First-principles data

compound & symmetry & method & result \\
\hline
TaCo$_2$In & P4/mmm, no. 123 & PBEsol+DMFT & largest lasting moment of a d shell in the paramagnet 0.398 μB; largest instantaneous moment of a d shell 1.450 μB; mass enhancement of the quasiparticles 1.629 \\
Cs4CdZnGe2 & C2/m & MACE-MPA-0 (machine-learned potential) & volume 41.2 Å³ per atom \\